Calculated properties

According to phonons alone in r2SCAN, at 300 K, BaAg₂Zn₃ [Cmcm] has an electron mean free path λ at 300 K (r2SCAN) of 4.9 nm.

According to phonons alone in r2SCAN, at 300 K, Pd₆AlSe₂ [I4mm] has an electron mean free path λ at 300 K (r2SCAN) of 3.2 nm.